According to M05-2X, SrCaAu₂P₂ (P3̄m1) (lattice fixed to that of SrCaAg₂P₂) has a theoretical minimum vertical band gap of 2.003 eV.
According to DFT-PBEsol, Mg₃ZnSe₄ (Amm2) has a theoretical minimum vertical band gap of 1.945 eV.
At the DFT-PBEsol level, Cs₂KYCl₆ (Fm3̄m) shows a theoretical minimum vertical band gap of 5.151 eV.
At the hybrid DFT (HSE06) level, Si₃GeSn₂ (P3m1) shows a theoretical minimum vertical band gap of 0.412 eV, a G_VRH of 47.26 GPa, an isotropic Young's modulus in the Voigt–Reuss–Hill (VRH) scheme of 115.6 GPa, a C11 of 137.3 GPa, a C12 of 37.16 GPa and a C13 of 31.41 GPa.
At the GW (G0W0@r²SCAN) level, Zn₂Si₂PAs₃ (C2) (ε_biax = +1% in the (001) plane) shows a theoretical minimum vertical band gap of 1.762 eV.
At the mBJ level, InN (F4̄3m) (+1.6% equibiaxial strain in (001), other strain components zero) shows a theoretical minimum vertical band gap of 0.466 eV. Experiment gives unstrained InN (zincblende, F-43m) a band gap of 0.61 eV (direct).
At the r²SCAN+rVV10 level, TiF₂Cl₂ (P2/c) (at 4.5 GPa) shows a theoretical minimum vertical band gap of 2.900 eV.
According to HISS, Be₄CdTe₅ (I4̄m2) (+1.6% axial strain along [001] at fixed cross-section) has a theoretical minimum vertical band gap of 2.813 eV, a strain energy of 1.915 meV atom⁻¹ and a σ_uniaxial (tensile > 0) of 1.559 GPa.
According to MS-B86bl, ZrSn₃Se₈ (R3̄m) (remark: doubtful: the gap is so narrow that the bands may be crossed or inverted) has a theoretical minimum vertical band gap of 0.147 eV.
According to ωB97X, ZnInAsSe (R3m) (+1% biaxial strain in the (0001) plane, other dimensions held) (remark: doubtful: the run may have ended in a false, metastable or unconverged electronic or spin state) has a theoretical minimum vertical band gap of 4.929 eV.
According to HSE06@PBE, Cs2PdCl6 (Fm-3m) has a theoretical minimum vertical band gap of 2.667 eV.
According to DFT-PBEsol, SrZnP (C2/m) (lattice fixed to that of CaZnP) has a theoretical minimum vertical band gap of 0.722 eV.